DFT results

At the HSE03 level, a substitutional tin impurity at the mercury site in cubic HgAg3 in Pm-3m, cubic (1 in 8) shows a density of states within about 0.4 eV of the Fermi energy of 0.236 states/eV per atom.
At the BEEF-vdW level, the (11-20) surface of rhombohedral SnGe3Se3Te in R3m, rhombohedral (10.1 Å film) shows an ionization potential (IP) of 5.02 eV.